Al5Ni2 (I4/mmm) by LDA => V/N 13 Å^3/atom